Hf3VCN3 in Amm2
functional: DFT (PBE)
volume per atom: 11.3 Å³/atom